crystal  space group  system  functional  result
PrPS  Pnma  at 600 K  r²SCAN  a-axis phonon thermal conductivity κph 2.9 W/m-K; κL along b 4.0 W/m-K; c-axis lattice thermal conductivity 1.7 W/m-K
SrRhGa4 intermetallic  Pmma  -  r²SCAN  Tc assuming an effective Coulomb repulsion μ* of 0.10 0.87 K; Tc assuming an effective Coulomb repulsion μ* of 0.16 0.19 K
SrLaAlO4  I4mm  at 300 K  r²SCAN  lattice thermal conductivity κL of an individual 100 nm crystallite along the a axis 6.4 W/m-K; κL along b in a single 100 nm grain 6.4 W/m-K; lattice contribution to the thermal conductivity along c within one grain of size 100 nm 4.5 W/m-K
BaAsSe2  C2  electrons  HSE06 with spin–orbit coupling  S (300 K, doping 1e+18 cm⁻³) -457 μV K⁻¹; S (300 K, doping 1e+19 cm⁻³) -264 μV K⁻¹; S (300 K, doping 1e+20 cm⁻³) -102 μV K⁻¹; S (300 K, doping 1e+21 cm⁻³) -31 μV K⁻¹
CuPt-ordered As2GaIn  -  -  r2SCAN+rVV10  mean on-site interatomic force constant (IFC) for In 153 N/m; mean on-site interatomic force constant (IFC) for Ga 133 N/m; mean on-site interatomic force constant (IFC) for As 163 N/m
lithium rhodium hydride Li3RhH4  Cmcm  hole carriers  HSE06 with spin–orbit coupling  S (300 K, doping 1e+18 cm⁻³) 678 μV K⁻¹; S (300 K, doping 1e+19 cm⁻³) 480 μV K⁻¹; S (300 K, doping 1e+20 cm⁻³) 283 μV K⁻¹; S (300 K, doping 1e+21 cm⁻³) 95 μV K⁻¹
bismuth cobalt ruthenium oxide Bi2CoRuO8  Cmmm  -  r2SCAN+U  rms displacement of Ru along the a axis at 298 K 0.054 Å; √⟨u_b²⟩ of Ru at 298 K 0.059 Å; rms displacement of Ru along c at 298 K 0.054 Å; rms displacement of O along the a axis at 298 K 0.088 Å; √⟨u_b²⟩ of O at 298 K 0.094 Å; rms displacement of O along c at 298 K 0.071 Å
calcium bismuth oxide CaBiO3  R3  at T = 600 K  r²SCAN  a-axis phonon thermal conductivity κph 2.2 W/m-K; κL along b 2.2 W/m-K; c-axis lattice thermal conductivity 1.9 W/m-K